Computed values

When ZnCdSe2 (P-4m2) is calculated with r²SCAN (remark: doubtful: it includes the strain energy of another functional's geometry), the E_mix (ref. CdSe and ZnSe, both F-43m) is 15.21 meV/atom.